Q: What does PBE0-D3(BJ) on r2SCAN+rVV10 geometries give for the reaction Si-O + HCl → Si-Cl + H-O of one molecule with one Si-O bond in amorphous Si36F8O68 representing fluorosilicate glass (SiOF) with 7 at.% F (at the bond with the lowest transition state found) (remark: barely checked against measurements; the glass is a bond-switching model; probably about 0.2 eV too low, to judge by coupled cluster on molecules)?
A: The activation barrier ΔE‡ referenced to the molecule's most stable precursor state at the bond is 1.33 eV.

Q: What does r2SCAN+rVV10 give for the reaction Hf* + 4 F* + 3 HNMe2(g) → Hf vacancy + HfF(NMe2)3(g) + 3 HF(g) at a top Hf atom (originally bonded to 6 F) on HfF4(100) (1.52 nm² cell) (remark: this method missed its lab check on which materials etch)?
A: The ΔE_overall per atom removed is 7.10 eV.

Task: estimate the r2SCAN+rVV10 result for the reaction Ga* + Al(CH3)3(g) → [1 Al in Ga's place]* + Ga(CH3)3(g) at a top Ga atom (originally bonded to 3 O) on Ga2O3(010) (β phase, bare surface) (1.37 nm² cell) (remark: not checked against measurements; the surface is metastable, as it has a lower form).
Answer: energy change of the conversion reaction -2.27 eV

Task: estimate the a collision-limit estimate on r2SCAN-D4//PBE0-D3(BJ) result for the gas-phase reaction TaF4(NEt2) → TaF3(NEt2) + F (remark: not checked against measurements).
Answer: log10(k∞,max/s⁻¹) at 200 °C -47.3, log10(k∞,max/s⁻¹) at 300 °C -35.9 and log10(k∞,max/s⁻¹) at 400 °C -27.9

Q: What does harmonic transition-state theory on RPBE//rev-vdW-DF2 give for the surface reaction IrO(hfac)(ads) → IrO(ads) + hfac(ads) on Ir(211) (hfac: hexafluoroacetylacetonate) (remark: the saddle is mainly another motion than the bond's breaking)?
A: The log10(kf/s⁻¹) at 200 °C is 8.4, the log10(kf/s⁻¹) at 300 °C is 9.2, the log10(kf/s⁻¹) at 400 °C is 9.7 and the log10 of the backward rate constant in site⁻¹ s⁻¹ at 300 °C and unit coverages is 0.1.

Task: estimate the ωB97M-V/SMD//B3LYP-D4 with no outer waters and a literature proton hydration energy result for the acid dissociation NH4⁺ ⇌ NH3 + H⁺ in water (remark: this method missed its lab check; the method's mean absolute error on like measurements is 3.0 log units).
Answer: pKa (25 °C) 5.9 and ΔG° of reaction at 25 °C 33.6 kJ mol⁻¹

Task: estimate the r2SCAN+rVV10//rev-vdW-DF2 result for the reaction Hdmap* → dmap* + H* on Al/Ni-terminated NiAl(110) (Hdmap: 1-dimethylamino-2-propanol, dmap: 1-dimethylamino-2-propoxide) (remark: not checked against measurements).
Answer: reaction energy with each species adsorbed separately -0.92 eV

Task: estimate the G0W0@r2SCAN + r2SCAN relaxation energies result for the point defect La(Si) in silicon (remark: not converged with the cell's size; less sure for a partly filled d or f shell; a charge may not be stable; not checked against measurements).
Answer: (+/0) thermodynamic transition level above the valence band edge 0.68 eV and (0/-) thermodynamic transition level above the valence band edge 0.91 eV

Task: estimate the r2SCAN with HSE06 band edges result for the point defect Pt(C) in 4H-silicon carbide (on the 2a site with 4 Si neighbours at a mean 1.89 Å, with the pure elements as reservoirs) (remark: not converged with the cell's size; not checked against measurements).
Answer: ΔHf (EF = E_VBM + Eg/2) 3.87 eV and stable charge state q at midgap EF 2 e

Task: estimate the PW6B95-D3(BJ)//ωB97X-D3(BJ) result for the homogeneous gas reaction in which TiF4 and SiH2Cl2 swap ligands to yield TiClF3 and SiH2ClF (remark: not checked against measurements).
Answer: 298 K activation enthalpy for the singlet channel measured from the separated-reactant asymptote 56.8 kJ mol⁻¹

Q: What does LAK + Boltzmann transport give for bcc Mo(100) roughened by a half-monolayer strip of its own atoms between two straight steps (steps about 12.6 Å apart, 79 Å² surface cell) (remark: the same calculation in r2SCAN missed its lab check; the bare face reconstructs in a wider cell)?
A: The fraction of drift momentum lost in surface scattering, 1 - p (0 if specular) is 0.791, the one surface's contribution to (ρ − ρ0)d in a thick film, averaged over all current directions is 10.64 μΩ cm nm, the thickness times the resistivity added by one surface of a thick film, for [001] current running along the steps is 10.35 μΩ cm nm and the (ρ − ρ_bulk)·t per surface of a thick film (current along [010], ⊥ steps) is 10.93 μΩ cm nm.

Q: What does PBEsol ΔSCF on r2SCAN+rVV10 geometries give for an F atom (bonded to Ru of the surface; one of 2 alike) of reacted F2 (split into 2 × F (on Ru)) on Ru(0001), with a quarter layer of O in hcp hollows (2×2) (coverage 0.99 per nm²) (remark: not checked against measurements; other products may be lower)?
A: The ΔEB(F 1s) vs. F bonded to F in F2(g), Φ of the adsorbate-free surface added is -9.39 eV.

Task: estimate the r2SCAN + SOC result for Sb [Pm-3m] (r2SCAN structure) (remark: without dispersion, so weakly bound layers or chains may lie too far apart; the lattice has imaginary phonons at 295 K in one or more functionals).
Answer: ρ₀λ figure of merit in the constant-mean-free-path approximation 7.45 ×10⁻¹⁶ Ω m²

Q: What does scalar-relativistic PBE0 give for an isolated pair of neutral Be and Cl atoms (lowest electronic state found, head-on collision, by centre-of-mass energy) (remark: not checked against measurements)?
A: The distance of closest approach at 1000 eV is 0.2645 Å and the distance of closest approach at 3000 eV is 0.1424 Å.

Q: What does r2SCAN on r2SCAN+rVV10 geometries give for a free-standing (111) slab of nonpolar orthorhombic (Pbcn) HfO2 with 4 cation layers (indexed on a 4.9 × 5.7 × 5.2 Å cell, bare) (remark: not checked against measurements)?
A: The bulk energy of the parent phase with respect to monoclinic P21/c bulk is 92.7 meV per cation.

Task: estimate the r2SCAN meta-GGA result for In substituting for Rh at an intrinsic stacking fault (ISF) on (111) in rhodium [Fm-3m, #225] (remark: this method missed its lab check).
Answer: Δγ per 1% of sites (dilute random solution estimate) -9.6 mJ/m²

Task: estimate the LAK on r2SCAN geometries result for an O atom (bonded to 1 In, 1 Ga and 1 Zn; 3.25 Å from the defect) at an O vacancy holding one H (charge +1; as H on metal; the missing O was bonded to 3 In and 1 Zn; nearest metals In at 2.1 Å, In at 2.3 Å, Zn at 2.3 Å, In at 2.4 Å and Zn at 3.2 Å) in amorphous multicomponent oxide with In, Ga and Zn cations in a mole ratio of 4:2:3 (remark: such values missed their lab check; a learned potential made the glass).
Answer: nuclear quadrupole coupling constant C_Q of ¹⁷O 3.60 MHz

Q: What does ωB97M-V/C-PCM//B3LYP-D4 with no outer waters give for the reaction [Sn(H2O)5]²⁺ + C5H7O2⁻ ⇌ [Sn(C5H7O2)(H2O)2]⁺ + 3 H2O in aqueous solution (ligand, in any protonation state: acetylacetonate) (remark: the same calculation in ωB97M-V/SMD missed its lab check)?
A: The log stability constant (log₁₀ K) at 25 °C is 26.9.

Task: estimate the ωB97X-D3(BJ) result for gaseous RuO2I (name: iododioxoruthenium).
Answer: q_Hirshfeld(Ru) 0.61 e, charge on each oxygen atom by Hirshfeld partitioning -0.28 e, q_Hirshfeld(I) -0.06 e, Hirshfeld spin density on Ru 0.60, Hirshfeld spin population on each O atom 0.09 and Hirshfeld spin density on I 0.22

Q: What does scalar-relativistic r2SCAN give for the isolated neutral Sc–Ni diatomic system (lowest electronic state found, head-on collision, by centre-of-mass energy) (remark: not checked against measurements)?
A: The distance of closest approach at 1000 eV is 0.510 Å and the distance of closest approach at 3000 eV is 0.3442 Å.

Q: What does r2SCAN+rVV10 on r2SCAN geometries give for one Ir atom dissolved in the fluorosilicate dielectric (SiOF) with 7% F (mean over cells' lowest sites) (remark: not checked against measurements; the glass is a bond-switching model)?
A: The (2+/+) thermodynamic transition level above the valence band edge is 1.34 eV, the (+/0) thermodynamic transition level above the valence band edge is 2.36 eV and the (0/-) thermodynamic transition level above the valence band edge is 4.35 eV.

Task: estimate the DFT-LDA result for Zr-doped t-HfO2 (P42/nmc) at 25% of cation sites, with dopants filling successive neighbouring cation planes perpendicular to the polar-phase c axis (stress-free, Hf24Zr8O64 cell).
Answer: calculated Eg (counting any defect levels) 4.29 eV

Q: What does r2SCAN+rVV10 give for the reaction aniline → NHPh* + H* (by N-H scission) on hydroxylated h-La2O3(0001) with 10.0 OH nm⁻² (1.20 nm² cell) (remark: the slab has a lower form; the surface has many forms, and lower ones may exist)?
A: The QTAIM charge of the reacting La atom at the transition state is 2.13 e, the QTAIM charge of the reacting O atom at the transition state is -1.32 e, the QTAIM charge of the reacting N atom at the transition state is -1.29 e and the QTAIM charge of the reacting H atom at the transition state is 0.61 e.

Task: estimate the harmonic transition-state theory on r2SCAN+rVV10//rev-vdW-DF2 result for the surface reaction Al(C2H5)2(ads) + CoCl2(ads) → Al(C2H5)2Cl(ads) + CoCl(ads) on Al/Co-terminated CoAl(110) (remark: the same calculation in rev-vdW-DF2 missed its lab check on barriers; the energy of spin polarization is rev-vdW-DF2's; the program warned about an electronic state; the saddle has no imaginary mode on a rigid slab; close to its periodic image, so may depend on the cell's size; may be too high, as its change with spin is borrowed; the saddle is only one stage's, and another may be higher; the barrier may be too low, as DFT didn't follow the whole path; DFT didn't follow the whole path; the slab's lower magnetic state isn't used).
Answer: log10 of the backward rate constant in site⁻¹ s⁻¹ at 300 °C and unit coverages 5.1

Task: estimate the r2SCAN-D4//ωB97X-D3(BJ) result for the gas-phase electron-impact dissociative ionization e + MoOF → MoO⁺ + F + 2e (remark: not checked against measurements; a ground state's spin is unsure).
Answer: thermodynamic threshold (T = 0 K) 13.67 eV

Task: estimate the transition-state theory on r2SCAN+rVV10 result for H2 adsorbed on a full inhibitor layer of hexafluoroacetylacetone (enol) (bound by Hhfac + NH2* → C5HO2F6* + NH3; 1.7 per nm²) on amorphous Si3N4 with 4.3 NH2 and 4.3 NH per nm² (1.16 nm² cell, gas at 10 Pa) (remark: this method missed its lab check on layers' densities and losses; one patch of a glass that a learned potential made; the slab has a lower form).
Answer: log10 of the equilibrium fractional coverage of the molecular (non-dissociated) precursor state at 250 °C, ignoring its reactions -7.1

Q: What does r2SCAN meta-GGA give for an O atom (bonded to 1 Ti at 1.77 Å and 1 Zr at 2.01 Å with an angle of 137°; 2.0 Å into the amorphous ZrO2 from the electrode's outer plane) in a stack of amorphous ZrO2 capacitor with TiN(001) electrodes and 5.2 excess O atoms per nm² (remark: one small model of the interface)?
A: The net atomic charge of O from Bader analysis of the ground state is -1.15 e and the number of extra electrons on the core-ionised atom in bands within approximately 1 eV of the Fermi level is 0.00.

Task: estimate the r2SCAN meta-GGA result for an O atom (bonded to 1 In and 2 Ga; 3.38 Å from the defect) at interstitial H (charge +1; as a hydroxyl; nearest metals Ga at 2.3 Å, Zn at 2.4 Å, Ga at 2.7 Å, Zn at 2.9 Å and Ga at 3.6 Å) in amorphous multicomponent oxide with In, Ga and Zn cations in a mole ratio of 1:1:2 (remark: such values missed their lab check; a learned potential made the glass).
Answer: nuclear quadrupole coupling constant C_Q of ¹⁷O 5.85 MHz and quadrupolar asymmetry parameter ηQ 0.14

Q: What does r2SCAN+rVV10 give for wurtzite Al0.67Sc0.33N with Y on 16.7% of the cation sites ((0001) film at -2% biaxial strain, one quasi-random Al24Sc16Y8N48 cell) (remark: not checked against measurements)?
A: The static dielectric constant perpendicular to c at fixed strain is 10.49 and the static relative permittivity εr along c at constant strain is 13.98.

Q: What does HSE06 hybrid DFT give for N on O's site in amorphous Ga-Zn oxide (Ga:Zn = 1:5) (at an O site originally bonded to Ga at 1.82 Å, Zn at 1.94 Å, Zn at 2.07 Å, Zn at 2.11 Å) (remark: a learned potential made the glass; not checked against measurements, and a related check on crystals missed; a single hole may be bound too weakly; one site in one model; includes a lasting rearrangement of the glass)?
A: The (+/0) thermodynamic transition level below the conduction band edge is 0.68 eV, the (0/-) thermodynamic transition level below the conduction band edge is 1.15 eV, the (+/0) thermodynamic transition level above the valence band edge is 1.89 eV and the (0/-) thermodynamic transition level above the valence band edge is 1.42 eV.

Q: What does r2SCAN+rVV10 give for polar orthorhombic (Pca21) Hf0.5Zr0.5O2 with La on 6.25% of the cation sites, Ti on 3.12% of the cation sites and compensating vacancies on 1.56% of the O sites (stress-free, one quasi-random Zr15Hf14La2TiO63 cell)?
A: The ρ is 7.929 g/cc and the effective frequency of the polar phonons is 290 1/cm.

Q: What does r2SCAN meta-GGA give for an In atom (bonded to 6 O; 3.87 Å from the defect) at an O vacancy (charge +2; the missing O was bonded to 1 In and 3 Zn; nearest metals Zn at 1.9 Å, Zn at 2.1 Å, In at 2.6 Å, Zn at 2.9 Å and Ga at 3.3 Å) in a-InGaZnO4 (cooling rate 270 K/ps) (remark: such values missed their lab check, which had only other elements; a learned potential made the glass; includes a lasting rearrangement of the glass)?
A: The ¹¹⁵In quadrupole coupling C_Q (eQV_zz/h) is 261 MHz and the quadrupolar asymmetry parameter ηQ is 0.32.